Calculations on Mn on Ti's site in rutile TiO2 (P42/mnm) (net spin 3 μB at charge 0 and 4 μB at charge -1) with HSE06 (remark: depends on the cell's size; the host also self-traps holes; such barriers missed their lab check, and real ones can be far lower) yield an Eb,p (classical, CC diagram, q = -1 before capture) of 0.06 eV and a Marcus-theory energy barrier to hole capture, initial charge -1 of 0.05 eV.
Calculations on Zn on the Ga site (Zn_Ga) in β-Ga2O3 (gallium site having 4 oxygen neighbours, mean distance 1.84 Å, excess of spin-up over spin-down worth 1 μB at charge 0 and 0 μB at charge -1, charge -1 relaxed to a metastable form) with HSE06 (remark: the carrier changes its orbital on the way; the host also self-traps holes; from an extrapolated curve; such barriers missed their lab check, and real ones can be far lower) yield an Eb,p (classical, CC diagram, q = -1 before capture) of 0.00 eV.
With HSE06, we obtain for Al on Si's site next to interstitial C in diamond cubic Si (Fd-3m) (net spin 1 μB at charge 0 and 0 μB at charge -1, in a metastable form at charge 0) (remark: from an extrapolated curve; such barriers missed their lab check, and real ones can be far lower) an Eb,p (classical, CC diagram, q = -1 before capture) of 1.10 eV.
With DD-r2SCAN, we obtain for N on C's site next to O on C's site in 4H-SiC (P63mc) (on the hexagonal site of C and the quasi-cubic site of C, net spin 0 μB at charge +1 and 1 μB at charge 0, in a metastable form at charge +1) (remark: one charge is never the lowest (negative U); the carrier changes its orbital on the way; from an extrapolated curve; such barriers missed their lab check, and real ones can be far lower) a ΔEb for electron capture, q = +1 (classical, from potential energy curves along the configuration coordinate) of 0.09 eV and a ΔEb for e⁻ capture (Marcus), initial charge state +1 of 0.06 eV.
Calculations on the F interstitial (F_i) in quartz (SiO2) (P3221) (net spin moment: 0 μB for charge +1, 1 μB for charge 0, metastable defect configuration for charge +1) with r2SCAN (remark: the same atoms are lower as another defect; one vibration describes it poorly; one charge would lose its carrier to a band; from an extrapolated curve; such barriers missed their lab check, and real ones can be far lower) yield an Eb,p (classical, CC diagram, q = 0 before capture) of 1.04 eV.
With r2SCAN, we obtain for Sb on La's site in hexagonal La2O3 (P-3m1) (net spin 0 μB at charge +2 and 1 μB at charge +1, in a metastable form at charge +1) (remark: one charge is never the lowest (negative U); one vibration describes it poorly; from an extrapolated curve; such barriers missed their lab check, and real ones can be far lower) a ΔEb for electron capture, q = +2 (classical, from potential energy curves along the configuration coordinate) of 0.01 eV and a ΔEb for e⁻ capture (Marcus), initial charge state +2 of 0.01 eV.
With HISS, we obtain for Co on the Si site (Co_Si) in orthorhombic Si2N2O (Cmc21) (μ_tot(q = +1) = 6 μB, μ_tot(q = 0) = 5 μB) (remark: the carrier changes its orbital on the way; such barriers missed their lab check, and real ones can be far lower) an Eb,p (classical, CC diagram, q = 0 before capture) of 0.03 eV and a Marcus-theory energy barrier to hole capture, initial charge 0 of 0.01 eV.
Calculations on the H interstitial adjacent to Mg on the Hf site (H_i–Mg_Hf) in monoclinic HfO2 (μ_tot(q = 0) = 1 μB, μ_tot(q = -1) = 0 μB) with DD-r2SCAN (remark: one charge is never the lowest (negative U); such barriers missed their lab check, and real ones can be far lower) yield a ΔEb for electron capture, q = 0 (classical, from potential energy curves along the configuration coordinate) of 2.22 eV.
With DD-r2SCAN, we obtain for S on O's site next to a vacancy of O in wurtzite ZnO (P63mc) (net spin 1 μB at charge +1 and 0 μB at charge 0) (remark: one charge is never the lowest (negative U); such barriers missed their lab check, and real ones can be far lower) a ΔEb for electron capture, q = +1 (classical, from potential energy curves along the configuration coordinate) of 0.03 eV, a ΔEb for e⁻ capture (Marcus), initial charge state +1 of 0.02 eV, an Eb,p (classical, CC diagram, q = 0 before capture) of 0.25 eV and a Marcus-theory energy barrier to hole capture, initial charge 0 of 0.16 eV.
With DD-r2SCAN, we obtain for a Ga self-interstitial (Ga_i) in zinc-blende GaP (μ_tot(q = 0) = 1 μB, μ_tot(q = -1) = 0 μB) (remark: one charge is never the lowest (negative U); the carrier changes its orbital on the way; from an extrapolated curve; such barriers missed their lab check, and real ones can be far lower) a ΔEb for electron capture, q = 0 (classical, from potential energy curves along the configuration coordinate) of 0.10 eV.
With HISS, we obtain for the H interstitial adjacent to Ta on the Hf site (H_i–Ta_Hf) in ZrHfO4 (Pc) (net spin moment: 1 μB for charge -1, 0 μB for charge -2, metastable defect configuration for charge -2) (remark: a lower electronic state was found; such barriers missed their lab check, and real ones can be far lower) a ΔEb for electron capture, q = -1 (classical, from potential energy curves along the configuration coordinate) of 0.15 eV and a ΔEb for e⁻ capture (Marcus), initial charge state -1 of 0.13 eV.
With HISS, we obtain for As on Al's site in alpha-Al2O3 (R-3c) (net spin 0 μB at charge 0 and 1 μB at charge -1) (remark: such barriers missed their lab check, and real ones can be far lower) a ΔEb for electron capture, q = 0 (classical, from potential energy curves along the configuration coordinate) of 0.00 eV and a ΔEb for e⁻ capture (Marcus), initial charge state 0 of 0.01 eV.
Calculations on vanadium on the Zr site in monoclinic ZrO2 (P21/c) (μ_tot(q = -1) = 2 μB, μ_tot(q = -2) = 3 μB) with DD-r2SCAN (remark: from an extrapolated curve; such barriers missed their lab check, and real ones can be far lower) yield a ΔEb for electron capture, q = -1 (classical, from potential energy curves along the configuration coordinate) of 0.00 eV.
With HISS, we obtain for B on the Be site (B_Be) in wurtzite BeO (P63mc) (net spin moment: 0 μB for charge -3, 1 μB for charge -4, metastable defect configuration for charge -3) (remark: the same atoms are lower as another defect; an unsure charge correction; such barriers missed their lab check, and real ones can be far lower) a ΔEb for electron capture, q = -3 (classical, from potential energy curves along the configuration coordinate) of 0.01 eV and a ΔEb for e⁻ capture (Marcus), initial charge state -3 of 0.00 eV.
With DD-r2SCAN, we obtain for a Sc vacancy (V_Sc) in cubic Sc2O3 (6-fold O-coordinated Sc site, mean distance 2.12 Å, total magnetic moment 1 μB for q = 0 and 0 μB for q = -1) (remark: one charge is never the lowest (negative U); from an extrapolated curve; such barriers missed their lab check, and real ones can be far lower) an Eb,p (classical, CC diagram, q = -1 before capture) of 0.17 eV.
Calculations on Mg on In's site next to a vacancy of In in bixbyite In2O3 (Ia-3) (on the In site with 6 O neighbours at a mean 2.18 Å and the In site with 6 O neighbours at a mean 2.19 Å, net spin 3 μB at charge +1 and 2 μB at charge 0) with HISS (remark: the same atoms are lower as another defect; from an extrapolated curve; such barriers missed their lab check, and real ones can be far lower) yield a ΔEb for electron capture, q = +1 (classical, from potential energy curves along the configuration coordinate) of 0.22 eV.
Calculations on an As vacancy (V_As) in cubic BAs (F-43m) (μ_tot(q = 0) = 1 μB, μ_tot(q = -1) = 0 μB) with r2SCAN (remark: the same atoms are lower as another defect; the spin is unsure; may be a broken-symmetry spin state; from an extrapolated curve; such barriers missed their lab check, and real ones can be far lower) yield an Eb,p (classical, CC diagram, q = -1 before capture) of 2.23 eV.
Calculations on Fe on Sn's site in rutile SnO2 (P42/mnm) (net spin 4 μB at charge 0 and 5 μB at charge -1) with HISS (remark: such barriers missed their lab check, and real ones can be far lower) yield a ΔEb for electron capture, q = 0 (classical, from potential energy curves along the configuration coordinate) of 0.54 eV, a ΔEb for e⁻ capture (Marcus), initial charge state 0 of 0.98 eV and a Marcus-theory energy barrier to hole capture, initial charge -1 of 0.00 eV.
Calculations on a Sb vacancy (V_Sb) in zinc-blende GaSb (μ_tot(q = +1) = 0 μB, μ_tot(q = 0) = 1 μB) with HISS (remark: one charge is never the lowest (negative U); the carrier changes its orbital on the way; one vibration describes it poorly; from an extrapolated curve; such barriers missed their lab check, and real ones can be far lower) yield a ΔEb for electron capture, q = +1 (classical, from potential energy curves along the configuration coordinate) of 0.00 eV.
Calculations on Pb on Cd's site in zinc-blende CdTe (F-43m) (net spin 0 μB at charge +2 and 1 μB at charge +1) with HISS (remark: from an extrapolated curve; such barriers missed their lab check, and real ones can be far lower) yield a ΔEb for electron capture, q = +2 (classical, from potential energy curves along the configuration coordinate) of 1.11 eV.
With HISS, we obtain for S on As's site next to a vacancy of As in zinc-blende GaAs (F-43m) (net spin 0 μB at charge 0 and 1 μB at charge -1) (remark: the same atoms are lower as another defect; it has rearranged away from the named sites; one vibration describes it poorly; such barriers missed their lab check, and real ones can be far lower) a ΔEb for electron capture, q = 0 (classical, from potential energy curves along the configuration coordinate) of 0.05 eV and a ΔEb for e⁻ capture (Marcus), initial charge state 0 of 0.00 eV.
With HISS, we obtain for the H interstitial (H_i) in alpha-quartz GeO2 (μ_tot(q = +1) = 0 μB, μ_tot(q = 0) = 1 μB) (remark: one charge is never the lowest (negative U); the carrier changes its orbital on the way; from an extrapolated curve; such barriers missed their lab check, and real ones can be far lower) a ΔEb for electron capture, q = +1 (classical, from potential energy curves along the configuration coordinate) of 0.34 eV, a ΔEb for e⁻ capture (Marcus), initial charge state +1 of 0.31 eV and a Marcus-theory energy barrier to hole capture, initial charge 0 of 1.11 eV.
Calculations on C on Si's site next to Ti on Si's site in β-Si3N4 (P63/m) (net spin 0 μB at charge 0 and 1 μB at charge -1, in a metastable form at charge -1) with DD-r2SCAN (remark: such barriers missed their lab check, and real ones can be far lower) yield a ΔEb for electron capture, q = 0 (classical, from potential energy curves along the configuration coordinate) of 1.80 eV and a ΔEb for e⁻ capture (Marcus), initial charge state 0 of 1.51 eV.
With HSE06, we obtain for a N vacancy adjacent to Ca on the Al site (V_N–Ca_Al) in w-AlN (μ_tot(q = -1) = 1 μB, μ_tot(q = -2) = 0 μB) (remark: such barriers missed their lab check, and real ones can be far lower) a ΔEb for electron capture, q = -1 (classical, from potential energy curves along the configuration coordinate) of 0.04 eV and a ΔEb for e⁻ capture (Marcus), initial charge state -1 of 0.04 eV.